Y2IrPdIn4 (space group Amm2) by DFT-r2SCAN (remark: metallic, and in good metals electrons carry most of the heat) => bulk-to-shear modulus ratio 2.62, v_l 4.06 km/s, shear sound velocity 2.04 km/s, average acoustic velocity 2.29 km/s, Debye temperature θ_D 244 K, minimum lattice thermal conductivity κ_min 0.58 W/m·K
Zr5Ru4Au (space group P4/mmm) by DFT-r2SCAN => mean Zr Bader volume 13.4 Å3, mean Ru Bader volume 21.8 Å3, mean Au Bader volume 24.6 Å3
C32H34Cl4O6W2 (space group P-1) by r2SCAN+rVV10 => energy above hull (E_hull) 262 meV atom⁻¹, cohesive energy (E_coh) 4.86 eV atom⁻¹, mass density 2.01 g cm⁻³, formation energy per atom including spin-orbit coupling -0.178 eV atom⁻¹
CdAlSbPo (space group R3m) by DFT-r2SCAN => r²SCAN energy gap without spin-orbit interaction 0.66 eV
Sr2MgSbO6 (space group Fm-3m) by DFT-r2SCAN => on-site magnetic moment m_O 0.16 μ_B
ScZr2TiO (space group P4/mmm) by DFT-r2SCAN => G-modulus 71.3 GPa, elastic modulus 179 GPa, ν 0.25, mass density 5.44 g cm⁻³, inverse volume compressibility 121 GPa, Ranganathan–Ostoja-Starzewski anisotropy index 0.20
La2Ir2Cu (space group Immm) by DFT-r2SCAN => Fermi-level DOS including spin-orbit effects 0.59 per eV per atom, cohesive energy E_c including the spin-orbit interaction 5.48 eV atom⁻¹
Pd3Cu2In2 (space group C2/m) by DFT-r2SCAN => ε_2^inter(3 eV) 7.4, ε_2^inter(5 eV) 6.4
YScNiPt (space group F-43m) by DFT-r2SCAN => average Y Bader charge 1.65 e, average Sc Bader charge 1.58 e, average Ni Bader charge -1.11 e, average Pt Bader charge -2.12 e
RbMg4Bi2Sb (space group P4/mmm) by r2SCAN+rVV10 => effective mass of holes in the a–b plane 1.1 m0, effective mass of holes in the c direction 0.27 m0
Be2CoF6 (space group C2/c) by r2SCAN+U => magnetic moment 0.00 μ_B/atom
GeVS2 (space group P63/mmc) by DFT-r2SCAN => shortest V–S bond length 2.33 Å, shortest Ge–S bond length 2.63 Å
Ca2YMgS4 (space group P2/m) by DFT-r2SCAN => ε′(633 nm) 1.7, ε_2 at 633 nm 0.87
TlHSeO3 (space group P-1) by DFT-HSE06 => computed band gap 4.18 eV
Mg2Zn3Ga2 (space group C2/m) by DFT-r2SCAN => mean Mg Bader volume 6.9 Å3, mean Zn Bader volume 18.8 Å3, mean Ga Bader volume 25.9 Å3
Rb2Hg2SnTe4 (space group C2/m) by r2SCAN+rVV10 => energy above hull (E_hull) 28 meV atom⁻¹, cohesive energy (E_coh) 2.45 eV atom⁻¹, mass density 6.24 g cm⁻³, formation energy per atom including spin-orbit coupling -0.601 eV atom⁻¹